Within a dielectric-dependent hybrid + SOC, PbSn0.5Ti0.5O3/SrSnO3 on SrSnO3(001) is found to have a valence band offset (PbSn0.5Ti0.5O3 relative to SrSnO3) of 1.34 eV, a calculated band gap Eg of PbSn0.5Ti0.5O3 of 3.15 eV and a calculated band gap Eg of SrSnO3 of 4.28 eV. Within r2SCAN+rVV10 with HSE06 band edges, GaPO4(10-12) on top of trigonal SiO2(01-11) is found to have a valence band offset (GaPO4 relative to SiO2) of 1.87 eV and a conduction band offset (GaPO4 relative to SiO2) of 0.722 eV.